Simulation summary

We ran PBE+D3(BJ) on a two-dimensional crystal of CdI2 (two layers, parallel, I over a deeper I) and found that its unit cell dimension a is 4.239 Å, its average distance from each atom to its closest neighbor is 2.999 Å, its thickness between the outermost atoms is 10.33 Å and its center-to-center interlayer distance is 6.857 Å. When a two-dimensional crystal of BiSbSe2Te (two layers, turned 180°, Se over Sb) is calculated with PBE+D3(BJ), the EA is 4.67 eV. When BiSnCuPd (P3m1) is calculated with WC, the average DOS within approximately ±0.4 eV of the Fermi level is 0.406 states/eV per atom. We ran PBE+D3(BJ) on a sheet of ZrTe2 (two layers, turned 180°, Te over Te) and found that its average DOS within approximately ±0.2 eV of the Fermi level is 0.306 states/eV per atom and its interlayer binding energy Eb of the two sheets is 0.316 J/m^2. We ran rigid-ion Morse (force field) on ZrSnGeSiO8 (Pm) (2 + 2 superlattice) and found that its cell volume per atom is 10.6 Å³/atom. We ran r2SCAN on ScHfN2 (P4/mmm) (1 + 1 superlattice) and found that its cell volume per atom is 11.4 Å³/atom. When a two-dimensional crystal of BP (two layers, parallel, B over a hollow) is calculated with rev-vdW-DF2 (remark: doubtful), the EA is 4.43 eV. We ran r2SCAN+rVV10 on a two-dimensional crystal of WS2 (two layers, turned 180°, S over S) and found that its EA is 3.98 eV.